According to PBE+D3(BJ), HfSeTe in P3m1 (at 2 GPa) has a mean atomic volume of 25.1 Å³/atom.

At the DFT (LDA) level, CsBa2Br5 in I4/mcm (remark: doubtful) shows an effective mass of electrons of 0.77 m0.

According to PET-OMat-S (machine-learned potential), Cu2TaCo3 in Cm, monoclinic has a formation energy per atom of 0.09 eV/atom.

At the DFT (LDA) level, BaSnO2 in P4mm, tetragonal (-2.25% biaxial strain in the (001) plane) (remark: doubtful: it relaxed to a cell whose proportions differ from the given one's by over 8%) shows a mean atomic volume of 17.3 Å³/atom.

According to DFT (LDA), Pb2BiTaO6 in Pmm2 has an effective mass of electrons of 0.51 m0.

According to DFT (PBEsol), Ga2PSb in P3m1 (on the lattice of In2PSb) has an elastic stiffness constant C33 of 63.07 GPa, an elastic stiffness constant C44 of 23.89 GPa, a Voigt-Reuss-Hill Poisson ratio ν_VRH of 0.038, an aggregate compressional wave velocity VP of 3.642 km/s, a vt (polycrystal) of 2.525 km/s and a θD from the mean sound velocity of 262.1 K.

According to DFT (PBEsol), AlBiFe2O6 in R3, rhombohedral has a density of 6.816 g/cm3, a mean nearest-neighbor separation of 1.965 Å, a lattice constant a of 5.198 Å, a unit-cell parameter c of 13.86 Å and an average of the 6 shortest interatomic distances from the Al site of 1.944 Å.

At the DFT (PBE) level, an atomically thin sheet of BiVBr6 shows a lattice constant a of 7.038 Å, a mean nearest-neighbor separation of 2.602 Å, a thickness d from the bottommost to the topmost atom of 3.027 Å, a shortest Bi nearest-neighbour distance of 2.884 Å and a distance from bismuth to the furthest atom in its first coordination sphere of 2.884 Å.

At the DFT (PBE) level, Ni3Ag in Cmmm, orthorhombic shows a DOS within ~0.2 eV of EF of 1.442 states/eV per atom, a ⟨vF⟩ of 2.228 10⁵ m/s, a degree of spin polarisation around EF of -73.88 % and a largest atomic spin magnetic moment of 0.588 μ_B.

According to DFT (PBEsol), Mg2Hg3S5 in Imm2 has a mean atomic volume of 24.2 Å³/atom.

According to SevenNet-l3i5 (machine-learned potential), Ca2ZrTeO6 in C2/m, monoclinic has a mean atomic volume of 13.9 Å³/atom.

At the PET-OMAD-S (machine-learned potential) level, ZrGe4SiN8 in R3m, rhombohedral shows a B0 of 235 GPa.

At the DFT (PBE) level, Lu2VCrO6 in P4/mmm (on the lattice of La2VCrO6) shows a mean nearest-neighbor separation of 2.101 Å and an average of the 12 shortest interatomic distances from the Lu site of 2.763 Å.

According to TPSS, HfMoTi2O8 in Cmmm has a DOS within ~0.4 eV of EF of 0.274 states/eV per atom, a degree of spin polarisation around EF of 70.73 % and a largest atomic spin magnetic moment of 1.366 μ_B.

According to PBE+D3, LaBi3 in Pm-3m has a DOS within ~0.2 eV of EF of 0.559 states/eV per atom, a polycrystalline shear modulus in the Voigt-Reuss-Hill approximation of 9.37 GPa, a VRH-averaged elastic modulus E of 26.56 GPa, an elastic stiffness constant C11 of 56.10 GPa, an elastic stiffness constant C12 of 52.77 GPa and an elastic stiffness constant C44 of 23.84 GPa.

At the Stillinger-Weber (force field) level, Cd5HgS3Te3 in P3m1, trigonal shows a mean atomic volume of 29.2 Å³/atom.